Simulation summary

Calculations on CsK2AsO4 [I-42m] (at 5 GPa) with DFT (LDA) yield a cell volume per atom of 17.1 Å3/atom.